First-principles data

r2SCAN+rVV10 run on substrate-free ZrO2 film with a thickness of 6 cation layers, cut parallel to the (010) plane of the polar Pca21 crystal, polar axis c, with 4 H2O taken up on each face per 27 Å² cell (remark: not checked against measurements; some molecules are loosely bound and turn easily; sensitive to the arrangement of H; the k-mesh can miss a band edge) finished: two-surface average ionization energy (IE) = 7.78 eV, average electron affinity (EA) of the top and bottom surfaces = 3.38 eV
one-shot HSE06 on r2SCAN+rVV10 orbitals and geometries run on substrate-free Hf0.5Zr0.5O2 film with a thickness of 6 cation layers, cut parallel to the (100) plane of the polar Pca21 crystal, polar axis c, Hf and Zr in alternate planes, 1×2 cell, bare, doped with 1 La for Hf and 1 F for O per 51 Å² cell, dopants in the second cation layer at the face with the lower vacuum level before doping (remark: not checked against measurements; the k-mesh can miss a band edge) finished: ionisation energy at the face with the higher vacuum level before doping = 8.36 eV, ionisation energy at the face with the lower vacuum level before doping = 8.75 eV, EA of the face with the higher vacuum level before doping = 2.98 eV, electron affinity at the face with the lower pre-doping vacuum level = 3.38 eV, theoretical band gap (counting any surface states) = 5.38 eV
one-shot HSE06 on r2SCAN+rVV10 orbitals and geometries run on freestanding Hf0.5Zr0.5O2 membrane with (-111) faces and 6 cation layers, derived from the monoclinic P21/c polymorph, Hf and Zr in alternate planes, with 2 H2O taken up on each face, doped with 1 Ti for Hf per 44 Å² cell, dopants in the middle layers (remark: not checked against measurements; sensitive to the arrangement of H; the k-mesh can miss a band edge) finished: ionisation energy at the face with the higher vacuum level before doping = 7.34 eV, ionisation energy at the face with the lower vacuum level before doping = 7.19 eV, EA of the face with the higher vacuum level before doping = 2.24 eV, electron affinity at the face with the lower pre-doping vacuum level = 2.09 eV, theoretical band gap (counting any surface states) = 5.10 eV
one-shot HSE06 on r2SCAN+rVV10 orbitals and geometries run on a free-standing (-111) film of 6 cation layers cut from monoclinic (P21/c) ZrO2, bare, doped with 1 Y for Zr and 1 interstitial H per 44 Å² cell, dopants in the outermost cation layer (remark: not checked against measurements; the k-mesh can miss a band edge) finished: ionisation potential of the dopant-side surface = 6.75 eV, E_vac − E_VBM at the far surface = 7.59 eV, dopant-side electron affinity = 1.68 eV, EA (far face) = 2.52 eV, theoretical band gap (counting any surface states) = 5.07 eV